a-InGaZnO (In:Ga:Zn = 5:1:3), O atom (bonded to 2 In and 2 Zn; to 2 In and 1 Zn without the defect; 3.08 Å from the defect) at interstitial H (charge +1; as a hydroxyl; nearest metals Zn at 2.6 Å, In at 2.8 Å, Zn at 2.8 Å, In at 2.9 Å and Ga at 3.0 Å) | HSE06 on r2SCAN geometries (remark: such values missed their lab check; a learned potential made the glass; includes a lasting rearrangement of the glass) | quadrupole coupling C_Q of ¹⁷O: -3.48 MHz
porous OSG low-k dielectric (SiCOH) with Si:CH3 = 3:2 (represented by Si27C18O45H54), one H2O molecule, at one cell's lowest site, centred 2.34 Å from the nearest atom of the undisturbed glass, closest contact H to O 1.99 Å, at rest | r2SCAN+rVV10 (remark: the glass is a bond-switching model) | harmonic wavenumber of the guest with the glass held still (7th highest mode): 150 cm-1 | harmonic wavenumber of the guest with the glass held still (8th highest mode): 110 cm-1 | harmonic wavenumber of the guest with the glass held still (9th highest mode): 60 cm-1